Simulation summary

Q: What does hybrid DFT (HSE06) give for SrNi2In2(110) in C2/m, no. 12 (film 11.4 angstroms in thickness) (remark: doubtful: it includes the strain energy of another functional's geometry)?
A: The surface formation energy is 0.92 J/m².

Q: What does MACE-MPA-0 (machine-learned potential) give for BaSi2(10-11) in P6/mmm, no. 191 (film 11.6 angstroms in thickness)?
A: The surface formation energy is 0.39 J/m².

Q: What does DFT-LDA give for YZr2Ga(110) in Cmcm, no. 63 (film 8.3 angstroms in thickness) (remark: doubtful: it includes the strain energy of another functional's geometry)?
A: The surface formation energy is 1.70 J/m².

Q: What does BEEF-vdW give for GdAu2Si2(100) in I4/mmm, no. 139 (film 8.5 angstroms in thickness) (remark: doubtful: it includes the strain energy of another functional's geometry)?
A: The surface formation energy is 1.11 J/m².

Q: What does DFT (r2SCAN) give for the (100) surface of La2PdZn in P21/m (11.1 Å film)?
A: The surface formation energy is 0.68 J/m².

Q: What does hybrid DFT (HSE06) give for La3IrPt2(100) in C2/m, no. 12 (film 6.9 angstroms in thickness) (remark: doubtful: it includes the strain energy of another functional's geometry)?
A: The surface formation energy is 1.03 J/m².

Q: What does hybrid DFT (HSE06) give for IrP2(010) in P21/c, no. 14 (film 5.8 angstroms in thickness) (remark: doubtful: it includes the strain energy of another functional's geometry)?
A: The surface formation energy is 1.80 J/m².

Q: What does PET-OMAD-S (machine-learned potential) give for MgCdZnS3(10-10) in P63mc, no. 186 (film 3.4 angstroms in thickness)?
A: The surface formation energy is 0.56 J/m².

Task: estimate the HSEsol+SOC result for orthorhombic TlO4Cl(001) in Pnma, no. 62 (film 11.2 angstroms in thickness) (remark: doubtful: it includes the strain energy of another functional's geometry).
Answer: surface formation energy 0.08 J/m²

Q: What does DFT (r2SCAN) give for YRh2Sn(10-10) in P63/mmc, no. 194 (film 7.7 angstroms in thickness)?
A: The surface formation energy is 1.71 J/m².

Q: What does DFT (r2SCAN) give for BaPd2Ga(10-10) in P63/mmc, no. 194 (film 3.8 angstroms in thickness)?
A: The surface formation energy is 1.15 J/m².

Q: What does DFT (PBEsol) give for the (010) surface of CaMgAuIn in Cmc21 (10.4 Å film)?
A: The surface formation energy is 0.78 J/m².